Computed values

Formula & Case & Functional & Remark & Surface-normal component of the infrared intensity per cell [km/mol] \\
\hline
α-cristobalite SiO₂(101) with a single-silanol density of 4.9 nm⁻² & band of the bend of OH bonded to Si (mixed with the Si-O stretch of OH bonded to Si; 3 modes per cell) at the reacting site after the step O-HfCl3* + O → O-HfOCl2* + Cl (earlier: HfCl4 binds at O-H and loses Cl as HCl), slab model with a cell area of 1.6 nm² & DFT (PBEsol) & not checked against measurements; the product may have lower forms & 190 \\